Computed values

r2SCAN-D4//ωB97X-D3(BJ) gives the gas-phase ligand exchange MoO2Br2 + SiCl(CH3)3 → MoO2BrCl + SiBr(CH3)3 (remark: not checked against measurements) a H(products) − H(reactants) at 298 K of 8.2 kJ/mol.
r2SCAN-D4//ωB97X-D3(BJ) gives the gas-phase reaction between OsO<sub>4</sub> and HF yielding the addition product OsO<sub>3</sub>(OH)F (remark: not checked against measurements) a H(products) − H(reactants) at 298 K of 40.6 kJ/mol.
ωB97M-V//ωB97X-D3(BJ) (ωB97X-V for some structures) predicts that the gas-phase oxidative addition Ru(cymene) + CH4 → RuH(cymene)(CH3) (cymene: p-cymene) (remark: this method missed its lab check on transition metals' reaction enthalpies) has a H(products) − H(reactants) at 298 K of -81.7 kJ/mol, a reaction Gibbs energy Δ<sub>r</sub>G at 100 °C and 1 bar of -23.1 kJ/mol, a reaction Gibbs energy Δ<sub>r</sub>G at 200 °C and 1 bar of -7.2 kJ/mol, a reaction Gibbs energy Δ<sub>r</sub>G at 300 °C and 1 bar of 8.5 kJ/mol and a reaction Gibbs energy Δ<sub>r</sub>G at 400 °C and 1 bar of 23.9 kJ/mol.
r2SCAN-D4//ωB97X-D3(BJ) gives the gas-phase ligand-exchange reaction WHCl<sub>5</sub> + AlH<sub>3</sub> → WH<sub>2</sub>Cl<sub>4</sub> + AlH<sub>2</sub>Cl (remark: not checked against measurements) a H(products) − H(reactants) at 298 K of -123.6 kJ/mol.
CCSD(T)//ωB97X-D3(BJ) gives the protonolysis reaction Al(CH<sub>3</sub>)<sub>2</sub>F(g) + HF(g) → Al(CH<sub>3</sub>)F<sub>2</sub>(g) + CH<sub>4</sub>(g) a H(products) − H(reactants) at 298 K of -188.0 kJ/mol.
r2SCAN-D4//ωB97X-D3(BJ) predicts that the gas-phase oxidative addition Ir(acac)(cod) + CH4 → IrH(acac)(CH3)(cod) (acac: acetylacetonate, cod: 1,5-cyclooctadiene) (remark: the same calculation in ωB97M-V missed its lab check on transition metals' reaction enthalpies; a species has a lower, rearranged form) has a H(products) − H(reactants) at 298 K of 47.3 kJ/mol.
r2SCAN-D4//ωB97X-D3(BJ) predicts that the gas-phase abstraction pathway from Si(OCH<sub>3</sub>)<sub>4</sub> + O to Si(OCH<sub>2</sub>)(OCH<sub>3</sub>)<sub>3</sub> + OH has a H(products) − H(reactants) at 298 K of -49.2 kJ/mol.
PBE0-D3(BJ)//ωB97X-D3(BJ) predicts that the gas-phase ligand exchange BHBr2 + SiH4 → BH2Br + SiH3Br (remark: not checked against measurements) has a H(products) − H(reactants) at 298 K of -4.5 kJ/mol.
PBE0-D3(BJ)//ωB97X-D3(BJ) gives the gas-phase ligand exchange TaHBr4 + BH3 → TaH2Br3 + BH2Br (remark: not checked against measurements) a H(products) − H(reactants) at 298 K of 51.7 kJ/mol.
PW6B95-D3(BJ)//ωB97X-D3(BJ) gives the gas-phase protolysis NiH(tmeda)Cl + H2 → NiH2(tmeda) + HCl (tmeda: tetramethylethylenediamine) (remark: the same calculation in ωB97M-V missed its lab check on transition metals' reaction enthalpies; a ground state's spin is unsure) a H(products) − H(reactants) at 298 K of 139.3 kJ/mol.
PBE0-D3(BJ)//ωB97X-D3(BJ) predicts that the gas-phase reaction of RuCl2(CO)2 with H2O giving the oxidative-addition product RuH(OH)Cl2(CO)2 (remark: the same calculation in ωB97M-V missed its lab check on transition metals' reaction enthalpies) has a H(products) − H(reactants) at 298 K of 103.1 kJ/mol.
PW6B95-D3(BJ)//ωB97X-D3(BJ) gives the gas-phase ligand-exchange reaction NiCl<sub>2</sub> + In(CH<sub>3</sub>)<sub>3</sub> → Ni(CH<sub>3</sub>)Cl + In(CH<sub>3</sub>)<sub>2</sub>Cl (remark: not checked against measurements) a H(products) − H(reactants) at 298 K of -4.8 kJ/mol.
r2SCAN-D4//ωB97X-D3(BJ) gives the gas-phase abstraction CuCl + GeH3 → Cu + GeH3Cl (remark: the same calculation in ωB97M-V missed its lab check on transition metals' reaction enthalpies) a H(products) − H(reactants) at 298 K of -37.4 kJ/mol.
r2SCAN-D4//ωB97X-D3(BJ) gives the gas-phase oxidative addition Rh(CH2CHCH2)(CO) + GeH4 → RhH(CH2CHCH2)(GeH3)(CO) (remark: the same calculation in ωB97M-V missed its lab check on transition metals' reaction enthalpies; the bond is only partly broken in the product) a H(products) − H(reactants) at 298 K of -137.9 kJ/mol.
PW6B95-D3(BJ)//ωB97X-D3(BJ) gives the gas-phase reaction MoCp2 + Si(NH2)(OSiH3)3 → MoH(NHSi(OSiH3)3)Cp2 (second reactant: a molecular model of an amino group on oxide; surface modeled: silicon oxynitride) (remark: not checked against measurements) a H(products) − H(reactants) at 298 K of -100.0 kJ/mol.
PW6B95-D3(BJ)//ωB97X-D3(BJ) predicts that the gas-phase ligand-exchange reaction NbHF<sub>4</sub> + SiH<sub>4</sub> → NbH<sub>2</sub>F<sub>3</sub> + SiH<sub>3</sub>F (remark: not checked against measurements) has a H(products) − H(reactants) at 298 K of 49.5 kJ/mol.
r2SCAN-D4//ωB97X-D3(BJ) predicts that the gas-phase protolysis TiI4 + HBr → TiBrI3 + HI (remark: the same calculation in ωB97M-V missed its lab check on transition metals' reaction enthalpies) has a H(products) − H(reactants) at 298 K of -11.1 kJ/mol.
CCSD(T)//ωB97X-D3(BJ) gives vapor-phase SiF<sub>2</sub> insertion into a bond of MoOCl<sub>3</sub> producing MoO(SiClF<sub>2</sub>)Cl<sub>2</sub> (remark: the same calculation in ωB97M-V missed its lab check on transition metals' reaction enthalpies) a H(products) − H(reactants) at 298 K of -167.2 kJ/mol.
ωB97M-V//ωB97X-D3(BJ) gives the gas-phase protolysis SiCl(CH3)(OCH3)2 + CH3OH → SiCl(OCH3)3 + CH4 a H(products) − H(reactants) at 298 K of -110.1 kJ/mol, a reaction Gibbs energy Δ<sub>r</sub>G at 100 °C and 1 bar of -96.0 kJ/mol, a reaction Gibbs energy Δ<sub>r</sub>G at 200 °C and 1 bar of -91.5 kJ/mol, a reaction Gibbs energy Δ<sub>r</sub>G at 300 °C and 1 bar of -86.8 kJ/mol and a reaction Gibbs energy Δ<sub>r</sub>G at 400 °C and 1 bar of -82.0 kJ/mol.
r2SCAN-D4//ωB97X-D3(BJ) gives the gas-phase protolysis W((CH3)3CN)2(N(CH3)2)2 + HI → W((CH3)3CN)2(N(CH3)2)I + HN(CH3)2 (remark: the same calculation in ωB97M-V missed its lab check on transition metals' reaction enthalpies) a H(products) − H(reactants) at 298 K of -71.7 kJ/mol.
ωB97M-V//ωB97X-D3(BJ) gives the gas-phase abstraction TaH3Cp2 + NH2 → TaH2Cp2 + NH3 (remark: this method missed its lab check on transition metals' reaction enthalpies; strong spin-orbit coupling is left out) a H(products) − H(reactants) at 298 K of -188.1 kJ/mol, a reaction Gibbs energy Δ<sub>r</sub>G at 100 °C and 1 bar of -190.0 kJ/mol, a reaction Gibbs energy Δ<sub>r</sub>G at 200 °C and 1 bar of -190.3 kJ/mol, a reaction Gibbs energy Δ<sub>r</sub>G at 300 °C and 1 bar of -190.5 kJ/mol and a reaction Gibbs energy Δ<sub>r</sub>G at 400 °C and 1 bar of -190.6 kJ/mol.
r2SCAN-D4//ωB97X-D3(BJ) gives the gas-phase ligand exchange W((CH3)3CN)2(N(CH3)2)2 + SiH2Cl2 → W((CH3)3CN)2(N(CH3)2)Cl + SiH2ClN(CH3)2 (remark: not checked against measurements) a H(products) − H(reactants) at 298 K of -47.7 kJ/mol.
PW6B95-D3(BJ)//ωB97X-D3(BJ) predicts that the gas-phase protolysis Hf(CH3O)2Cl2 + CH3OH → Hf(CH3O)3Cl + HCl (remark: the same calculation in ωB97M-V missed its lab check on transition metals' reaction enthalpies) has a H(products) − H(reactants) at 298 K of 24.8 kJ/mol.
CCSD(T)//ωB97X-D3(BJ) gives the gas-phase ligand-exchange reaction Co(CH<sub>2</sub>CHCH<sub>2</sub>)(CO)<sub>3</sub> + Al(CH<sub>3</sub>)<sub>3</sub> → Co(CH<sub>3</sub>)(CO)<sub>3</sub> + Al(CH<sub>2</sub>CHCH<sub>2</sub>)(CH<sub>3</sub>)<sub>2</sub> (remark: not checked against measurements; a large T1 diagnostic) a H(products) − H(reactants) at 298 K of 132.1 kJ/mol.